Computed values

HSE06 gives the cesium silver tin arsenide Cs3Ag2SnAs3 (P-62m) a calculated band gap of 0.4 eV.